First-principles data

With r2SCAN meta-GGA, we obtain for Tl2V4O10(TeO3) (P1) a crystallographic density D_x of 4.78 g/cc, a decomposition energy ΔE_d (compound minus competing phases) of 42 meV per atom and a cohesive energy E_c of 5.15 eV atom⁻¹.